formula, symmetry, system, theory, remark, result
bare AlN(10-10), -, "ordered monolayer of the sulfonic acid C8H18O3S (R-SO3H → RSO3* + H*, R = octyl, H* on a surface anion), 4.32 molecules per nm², 2 per cell", rev-vdW-DF2, -, tail gauche bond count 0 per cell; average number of bonds to the surface 1.5 per molecule; mean O_ads–Al_surf bond length 1.85 angstrom
"(Zn, Ti)-codoped w-AlN with Zn on 16.7% and Ti on 16.7% of cation sites", -, "(0001) film with ε_xx = ε_yy = +1% in the film plane, one Al32Zn8Ti8N48 SQS supercell, all dipoles reversed together via the layered hexagonal structure", PBEsol, the same calculation in r2SCAN+rVV10 missed its lab check; real films switch at far lower fields, "intrinsic E_c from the steepest slope of the path (forward) 21.5 MV/cm; theoretical intrinsic coercivity from the steepest slope of the polarization-reversal path, backward 20.8 MV/cm"
Ag at the Σ3 (111)[1-10] STGB in bcc W, -, solute coverage of 1.44 nm⁻², RPBE, the same calculation in r2SCAN missed its lab check, "lowest segregation energy E_seg,min with respect to the most stable solute site in bulk W (negative if bound) -1.30 eV"
bare Ru(0001) surface, -, "C atom (bonded to H, 2 C and Mo; C-C 1.39 to 1.42 Å, C-Mo 2.40 Å; one of 5 alike) of intact adsorbed Mo(C6H6)2, surface coverage 0.99 nm⁻²", RPBE ΔSCF on r2SCAN+rVV10 geometries, "its lab check passed, but had no case like this; partly dissociated, with a bond stretched by over 18%; at best metastable, as a reacted form is lower; a charge-transfer final state, so the main line may lie higher", "binding energy of the C 1s photoemission line (zero at the Fermi level, calibrated using one measured line) 284.81 eV"
ceria (CeO2), -, Au substitutional on Ce, r2SCAN with HSE06 band edges, such peaks were too low in GaN, "E_em (radiative e⁻ capture, initial charge +1) 1.09 eV"
Si3N4 on the polar faces of Al0.25Ga0.75N, -, Si atom (bonded to 4 N at 1.65 to 1.86 Å; 3.3 Å from the defect's centre; 5.1 Å into the amorphous Si3N4 from the interface at the metal face (0001) of Al0.25Ga0.75N) at interstitial H (charge +1; 4.7 Å into the amorphous Si3N4 from the interface at the N face (000-1) of Al0.25Ga0.75N) in a stack, PBEsol ΔSCF on HSE06 geometries, atoms' shifts narrowly missed their lab check; one small model of the interface; the frozen core made Si's shifts 12% too large in test molecules, "E_B(Si 2p, with defect) − E_B(Si 2p, same atom without defect) 0.36 eV; Si 2p chemical shift due to initial-state effects, relative to the same atom in the defect-free system 0.37 eV; core-hole screening contribution to the Si 2p shift with respect to the same atom in the absence of the defect -0.01 eV"
titanium carbide (TiC), "Fm-3m, no. 225", Fe interstitial defect, PBEsol on r2SCAN geometries, not checked against measurements, heat of solution of Fe from bulk iron 5.87 eV
HBr/Ge(100) at a coverage of 1.6 HBr per nm² (starting from the clean p(2×2) buckled-dimer surface), -, "recoil ejection of Br from the surface, single trajectory, topmost Br bonded to 1 surface Ge atom and given 3.871 eV of kinetic energy along the outward normal, 1.28 nm² supercell, T = 0 K", r2SCAN molecular dynamics, -, atomic-sphere magnetic moment of the Br at t = 18.39 fs 0.00 μB; atomic-sphere magnetic moment of the Br at t = 38.19 fs 0.00 μB; atomic-sphere magnetic moment of the Br at t = 62.39 fs 0.00 μB; atomic-sphere magnetic moment of the Br at t = 90.99 fs 0.30 μB; atomic-sphere magnetic moment of the Br at t = 128.39 fs 0.42 μB